Computed values

| crystal | symmetry | method | computed energy band gap [eV] | observed |
|---|---|---|---|---|
| orthorhombic diniobium pentoxide | Cmmm, orthorhombic | HSE06 | 2.75 | Nb2O5 (phase not stated): band gap 3.49 eV (approximate) |
| monoclinic As₂Sb₂SeTe₅ | Pm, monoclinic | r2SCAN+D3(BJ) | 0.19 | - |